DFT results

## MgCdZnO3 (P3m1), +0.75% uniaxial strain along [1-100]
DFT (PBE) results
min. optical phonon freq. at Γ (imag. as negative): 93.56 cm^-1